Computed values

HSE06 run on NiAg in Pmma, spins alternating (010) planes (remark: doubtful: it includes the strain energy of another functional's geometry) finished: total energy minus that of the run with ferromagnetic starting moments = 10.72 meV per Ni atom